crystal & symmetry & system & functional & remark & structural energy difference relative to the R3m form [meV per atom] \\
\hline
β-InSe & P63/mmc & - & LDA (VWN) & doubtful: it includes the strain energy of another functional's geometry & 2.03 \\
6H-SiC & - & starting from P63mc structure 2 & EDIP (force field) & - & 0.00 \\
CdZnS2 & P-4m2 & - & DFT (PBEsol) & doubtful: it includes the strain energy of another functional's geometry & -18.45 \\
4H-ZnS & - & P63mc before relaxation & PBEsol+U & doubtful: it includes the strain energy of another functional's geometry & 0.29 \\
GeSb2S4 & I-4m2 & - & rev-vdW-DF2 & - & 54.45 \\
KNbO3 (potassium niobium oxide) & Pm-3m & - & DFT-LDA & doubtful: it includes the strain energy of another functional's geometry & -10.53 \\
ilmenite SnCdO3 & R-3 & - & revTPSS & doubtful: it includes the strain energy of another functional's geometry & -247.7 \\
beta-NaFeO2-type ZnGeN2 & - & - & r2SCAN meta-GGA & doubtful: it includes the strain energy of another functional's geometry & -199.5 \\